Simulation summary

When the Σ9(221) GB in Mo is calculated with r²SCAN (our DFT code, relaxing), the GB energy is 2.27 J m-2, the grain-boundary free volume is 0.263 Å and the grain boundary specific resistivity is 0.8835 fΩ m². When the Ir Σ19(331) grain boundary is calculated with PET-MAD (a learned potential), the GB energy is 1.31 J m-2 and the grain-boundary free volume is 0.312 Å. When an intergranular boundary parallel to (21-30) in Ru is calculated with r²SCAN (VASP, on a learned potential's structure, coarse mesh), the GB energy is 1.88 J m-2.